DFT results

glassy MgSiO3, reaction Si-O + H2 → Si-H + H-O of one molecule with one Si-O bond, one scissile bond (1.56 Å, chosen for a low TS), attacked Si center bound to 4 O, leaving-group O to 1 Si and 1 Mg at 144° to the scissile bond by r2SCAN+rVV10 (remark: this method missed its lab check on reaction energies; a learned potential made the glass; the search is unsure in glasses with a metal; the attacked bond doesn't fully break) -> reaction energy (from the free gas and the empty glass, negative if favourable) 1.26 eV
Si(110), with one F on each top Si atom, etch step (*Si)(*SiF)SiF2 + F(g) → (*SiF)SiF3 + *Si• (F• breaking the Si-Si back bond; once the site has reacted with 1 F2), 1.25 nm² cell by RPBE//r2SCAN+rVV10 (remark: not checked against measurements) -> reaction energy (from the separated reactants to the product) -3.88 eV, reaction energy (from the separated reactants to the product, at the best site found) -4.78 eV
reaction HI* → H* + I* on Al/Cu-terminated η2-CuAl(001) (axes b < c < a) by RPBE//rev-vdW-DF2 (remark: not checked against measurements) -> reaction energy (each species adsorbed separately) -1.68 eV
hydrogenated amorphous silicon carbide (SiC:H) with 42% H (modelled as Si40C44H60), reaction Si-H + H2S → Si-SH + H2 of one molecule with one Si-H bond, at one 1.49 Å bond picked as typical, with the attacked Si bonded to 2 H and 2 C, and the leaving H to 1 Si by PBE0-D3(BJ) on r2SCAN+rVV10 geometries (remark: the same calculation in r2SCAN+rVV10 missed its lab check on reaction energies; the glass is a bond-switching model) -> reaction energy (from the free gas and the empty glass, with the by-product removed to the gas, negative if favourable) 0.08 eV
reaction Ru(Me-amd)* + H* → Ru* + HMe-amd* on Al/Ru-terminated RuAl(110), HMe-amd: N,N'-dimethylacetamidine, Me-amd: N,N'-dimethylacetamidinate by RPBE//rev-vdW-DF2 (remark: this method puts whole depositions too far uphill) -> reaction energy (each species adsorbed separately) 1.16 eV
conversion of adsorbed CHCHCHCHCH and adsorbed oxygen into adsorbed CHCHCCHCH and adsorbed OH on Rh(100) by RPBE//rev-vdW-DF2 (remark: not checked against measurements) -> reaction energy (each species adsorbed separately) -0.56 eV
amorphous SiO2 of ordinary density, built by bond switching, reaction Si-O + H2 → Si-H + H-O of one molecule with one Si-O bond, at one 1.64 Å bond picked for a low transition state, with the attacked Si bonded to 4 O, and the leaving O to 2 Si at an angle of 129° to the bond by PBE0-D3(BJ) on r2SCAN+rVV10 geometries (remark: the same calculation in r2SCAN+rVV10 missed its lab check on reaction energies; the glass is a bond-switching model) -> reaction energy (from the free gas and the empty glass, negative if favourable) 1.04 eV
otherwise H-covered Ge(110), reaction Br* + H* → HBr(g) (recombinative desorption) at two top atoms that face each other across a trough (Ge-Br and Ge-H), 1.36 nm² cell by HSE06-D3(BJ)//r2SCAN+rVV10 (remark: not checked against measurements) -> reaction energy (to the separated products) 2.68 eV, reaction energy (to the adsorbed products, before desorption) 2.33 eV, desorption energy of the gaseous product 0.35 eV
the reaction CH3CH2OH* → CH2CH2OH* + H* on Mo(110) precovered with 2.7 CH2CHCH2 per nm², 1.12 nm² cell by optB88-vdW//rev-vdW-DF2 (remark: not checked against measurements) -> reaction energy (each species adsorbed separately) -0.28 eV
reaction Ir(CH2CHCHCH2)(Cp)* + O* → Ir(cyclo[CCHCHCHCH])(CH2CHCHCH2)* + OH* on Ir(100) by r2SCAN+rVV10//rev-vdW-DF2 (remark: this method puts whole depositions too far uphill; an adsorbate's ring lies on the surface, and has nearly left its metal) -> reaction energy (each species adsorbed separately) -4.62 eV
reaction Ni(EtCp)* → Ni* + (EtCp)* on Al-terminated NiAl(100) by RPBE//rev-vdW-DF2 (remark: this method puts whole depositions too far uphill) -> reaction energy (each species adsorbed separately) 0.18 eV
the reaction SiH2F2* → SiH2F* + F* on Ni/Si-terminated NiSi(010) (axes b < a < c) by r2SCAN+rVV10//rev-vdW-DF2 (remark: not checked against measurements; a bond is so stretched that an adsorbate may be little more than its pieces) -> reaction energy (each species adsorbed separately) -0.62 eV